| crystal | symmetry | case | method | remark | result |
|---|---|---|---|---|---|
| zinc-blende GaAs | F-43m | Ga on As's site next to Si on As's site, charge -1, Cs symmetry, local vibrational mode: the highest of 3 | r²SCAN | the structure may be metastable in r2SCAN | mode kinetic energy fraction on the defect Si 0.79; squared amplitude of the normalised mass-weighted eigenvector on a Ga atom 2.38 Å from the defect Si, larger of 2 such values 0.10; lower of the kinetic energy distribution (KED) fractions for the 2 gallium atoms 2.38 Å from the defect's silicon 0.10; angle of the mode eigenvector to a ⟨110⟩ axis at the defect's silicon atom 0 degrees |
| wurtzite GaN | P63mc | B on Ga's site next to Be on Ga's site, charge 0, Cs symmetry, local vibrational mode: the 7th highest of 11, in a phonon gap | r²SCAN | - | squared amplitude of the normalised mass-weighted eigenvector on one N atom at a distance of 1.60 Å from the defect B 0.06; squared amplitude of the normalised mass-weighted eigenvector on one N atom at a distance of 1.67 Å from the defect B 0.03; squared amplitude of the normalised mass-weighted eigenvector on one N atom at a distance of 1.69 Å from the defect Be 0.02 |
| quartz-type GeO₂ | - | phosphorus atom occupying a germanium lattice site paired with an yttrium atom occupying a germanium lattice site, charge 0, C1 symmetry, local vibrational mode: the 3rd highest of 9, mainly a stretch of O-P | r²SCAN | may lie within the host's longitudinal optical band | squared amplitude of the normalised mass-weighted eigenvector on one O atom at a distance of 1.56 Å from the defect P 0.62; mode kinetic energy fraction on the defect P 0.21; angle between the c axis and the displacement of the defect P atom 25 degrees |
| HfZrO4 | Pc | N on O's site next to Y on Zr's site, polar orthorhombic phase, Hf and Zr in alternate (001) planes, charge +3, at a 3-fold site of O, C1 symmetry, local vibrational mode: the highest of 2, mainly a stretch of O-N | r²SCAN | - | mode kinetic energy fraction on the defect N 0.57; squared amplitude of the normalised mass-weighted eigenvector on one O atom at a distance of 1.34 Å from the defect N 0.34; squared amplitude of the normalised mass-weighted eigenvector on one O atom at a distance of 1.36 Å from the defect N 0.09 |